Calculated properties

Formula	System	Theory	Remark	Harmonic O-H stretch wavenumber [cm-1]	O-H bond length [Å]	Bader charge of H [e]
interstitial H in non-crystalline InGaZnO4	+1 charge state, OH with O bonded to Zn×2 (2.05/2.09 Å) and In (2.28 Å), d(H···O) = 2.39 Å to the next O	DFT-r2SCAN	a learned potential made the glass; this method's wavenumbers just missed their lab check	3660	0.971	0.56